fluorinated monoclinic HfO2(001), with 7.6 bridging F per nm², surface Hf atom (bonded to 4 O and 2 F, and to S of the adsorbate; 1.0 Å below the adsorbate-free surface's top heavy atom) beside intact adsorbed EtSH, coverage 0.95 per nm² by HSE06 ΔSCF on r²SCAN+rVV10 geometries (remark: its lab check passed, but had no case like this; one of several forms of this termination; the surface is metastable, as it has a lower form; less sure for a transition metal in a compound) => Hf 4f7/2 relative binding energy (substrate line set to zero) -0.02 eV